Simulation summary

| crystal | space group | system | theory | remark | result |
|---|---|---|---|---|---|
| monoclinic GaAgSTe | Cc, monoclinic | - | r²SCAN | - | harmonic mean of the directional hole effective masses 0.269 m0; ω_max(Γ) of the simulation cell 326.2 cm^-1 |
| KFeF6 | R-3m | - | r²SCAN | - | harmonic mean of the directional hole effective masses 3.717 m0; maximum site-projected spin moment 2.404 μB |
| trigonal AlScYN3 | P3m1, trigonal | +2% [0001] uniaxial strain | GGA-PBEsol | doubtful: the gap is so narrow that the bands may be inverted | harmonic mean of the directional hole effective masses 0.424 m0 |
| trigonal Mg5SrSb4 | P-3m1, trigonal | - | HLE17 | - | harmonic mean of the directional hole effective masses 0.268 m0 |
| monoclinic Rh3K3TeSe5 | Cm, monoclinic | - | GGA-PBEsol | doubtful | harmonic mean of the directional hole effective masses 1.177 m0 |
| monoclinic Zn2BeSeTeS | Cm, monoclinic | - | optB88-vdW | - | harmonic mean of the directional hole effective masses 0.316 m0 |
| trigonal AlNaS2 | P-3m1, trigonal | - | LMBJ | doubtful | harmonic mean of the directional hole effective masses 0.868 m0 |
| tetragonal CdZnMg2Se4 | I-4, tetragonal | - | vdW-DF-C09 | - | harmonic mean of the directional hole effective masses 0.364 m0; G_Hill 15.27 GPa; E_VRH 41.51 GPa; elastic stiffness coefficient c11 60.66 GPa; elastic stiffness coefficient c12 42.50 GPa |
| cubic TlK3F4 | Pm-3m, cubic | - | DFT-LDA | - | harmonic mean of the directional hole effective masses 0.507 m0 |
| Ag2InF5 | Immm | - | r2SCAN+D3(BJ)-ATM | doubtful | harmonic mean of the directional hole effective masses 4.245 m0 |
| half-Heusler PtHfGe | - | - | rSCAN | - | harmonic mean of the directional hole effective masses 0.314 m0 |
| cubic PdNa2H6 | Fm-3m, cubic | - | DFT-LDA | - | harmonic mean of the directional hole effective masses 0.934 m0 |
| triclinic BaCl4 | P-1, triclinic | - | r2SCAN+D3(BJ)-ATM | - | harmonic mean of the directional hole effective masses 2.350 m0 |
| tetragonal BSi2As | I-42d, tetragonal | - | r2SCAN+SOC | doubtful: the gap is so narrow that the bands may be inverted | harmonic mean of the directional hole effective masses 0.256 m0 |
| tetragonal AlGa2NP2 | I-4m2, tetragonal | - | MS-PBEl | doubtful: the cell isn't fully relaxed | harmonic mean of the directional hole effective masses 0.295 m0 |
| Mg4CdTe5 | I-4m2 | - | TM | - | harmonic mean of the directional hole effective masses 0.434 m0 |
| trigonal LiYSe2 | P-3m1, trigonal | - | LDA (VWN) | - | harmonic mean of the directional hole effective masses 0.402 m0 |
| orthorhombic AlGa2ScN4 | Cmmm, orthorhombic | - | mBEEF | doubtful | harmonic mean of the directional hole effective masses 0.663 m0 |
| BaBiAsO6 | P312 | - | r2SCAN+D3(BJ) | doubtful | harmonic mean of the directional hole effective masses 5.592 m0 |
| orthorhombic HfSr2S4 | Pbam, orthorhombic | - | GGA-PBEsol | - | harmonic mean of the directional hole effective masses 0.561 m0; G_Hill 31.26 GPa; E_VRH 79.35 GPa; Voigt-Reuss-Hill Poisson ratio ν_VRH 0.269; longitudinal acoustic velocity (polycrystalline average) 4.565 km s⁻¹ |
| Au4Se4Br3Cl | P1 | - | DFT-LDA | - | harmonic mean of the directional hole effective masses 1.246 m0 |
| tetragonal CaCs2I4 | I4/mmm, tetragonal | - | MS2 | - | harmonic mean of the directional hole effective masses 1.896 m0 |
| hexagonal ZnBaOPo | P6_3mc, hexagonal | - | TASK | - | harmonic mean of the directional hole effective masses 0.306 m0 |
| monoclinic CaTlNaS2 | C2/m, monoclinic | - | DFT-LDA | - | harmonic mean of the directional hole effective masses 0.721 m0 |
| monoclinic GeC2O4 | C2/c, monoclinic | - | rev-vdW-DF2 | - | harmonic mean of the directional hole effective masses 1.779 m0 |
| tetragonal HfZnN2 | I-42d, tetragonal | - | GGA-PBEsol | doubtful | harmonic mean of the directional hole effective masses 1.376 m0 |
| tetragonal AlAgGeS4 | I-4, tetragonal | - | TM | - | harmonic mean of the directional hole effective masses 1.205 m0 |
| rhombohedral In2SrP2 | R-3m, rhombohedral | - | r2SCAN+SOC | - | harmonic mean of the directional hole effective masses 0.144 m0 |
| trigonal ZnMgFr2I6 | P-3m1, trigonal | - | optB88-vdW | - | harmonic mean of the directional hole effective masses 0.922 m0; FrMgI3–FrZnI3 mixing energy (P63/mmc endmembers as reference) -0.682 meV/atom |
| rhombohedral Hg3CdSe3Te | R3m, rhombohedral | - | HSE12+SOC | doubtful: the gap is so narrow that the bands may be inverted | harmonic mean of the directional hole effective masses 0.067 m0 |
| NaCd2InSe4 | I-42m | - | r2SCAN+D4 | - | harmonic mean of the directional hole effective masses 0.387 m0; ω_max(Γ) of the simulation cell 214.6 cm^-1 |
| trigonal SnGeHfO6 | P312, trigonal | - | r²SCAN | - | harmonic mean of the directional hole effective masses 1.187 m0 |